Computed values

Compound  Case  Functional  Remark  Impurity-induced excess boundary resistance (resistance × area) [fΩ m²]  Sharvin-corrected specific resistance [fΩ m²]  Mean electron reflectivity [%]  Ballistic Landauer conductance per unit area [×10¹⁵ S/m²]
Co at the Σ7 (21-30)[0001] symmetric tilt grain boundary in hcp Ru  substituting for Ru, 1.64 solute atoms per nm²  LDA + Landauer transport  the same calculation in r2SCAN missed its lab check on pure metals' clean boundaries; what a magnetic solute adds depends strongly on the functional; the functionals differ on the solute's moment; may not be converged  -0.007  0.566  45.4  0.8009